{"formula": "LiMgNiF6", "sg": "P-31c", "xc": "PBE+U", "lattice constant a [Å]": 4.971, "lattice constant c [Å]": 8.924}
{"formula": "ordered AlP0.25As0.75", "sg": "Amm2", "case": "fixed Ga4PAs3 cell", "xc": "LDA", "mean electron effective mass [electron masses]": 0.35}
{"formula": "Mn6AuAlC2", "sg": "P4/mmm", "xc": "PBEsol", "net magnetic moment [μB per atom]": 1.04}
{"formula": "GeBiSbTe4", "case": "sheet", "xc": "PBE", "remark": "doubtful", "electron affinity [eV]": 4.91}
{"formula": "beta-Ge3N4", "sg": "P63/m", "xc": "PW91", "calculated band gap [eV]": 1.62}
{"formula": "In3GaAl2N6", "sg": "Cm", "xc": "PBE", "hole mass (harmonic mean over directions) [m_e]": 0.338}
{"formula": "GeBi2STe3", "case": "sheet", "xc": "LDA", "calculated smallest direct gap [eV]": 0.493}
{"formula": "ordered In0.5Ga0.5Sb", "sg": "P3m1", "xc": "LAK", "formation energy [eV per atom]": -0.28}
{"formula": "NaMoSO", "sg": "R3m", "xc": "PBEsol", "lowest optical phonon at the zone centre (negative if imaginary) [cm⁻¹]": 154.8}
{"formula": "LaNbO4", "sg": "Cmmm", "case": "fixed YNbO4 cell", "xc": "PBEsol", "mean electron effective mass [electron masses]": 0.74}
{"formula": "SnF2", "sg": "P41212", "case": "P212121 starting geometry", "measured": "SnF2 (monoclinic, C2/c): density 4.875 g/cm³ (single crystal, 293 K, X-ray)", "xc": "PBE", "density [g/cm³]": 4.470, "lattice constant a [Å]": 5.246}
{"formula": "Al2Ru", "sg": "Fm-3m", "xc": "LDA", "volume [Å³ per atom]": 16.0}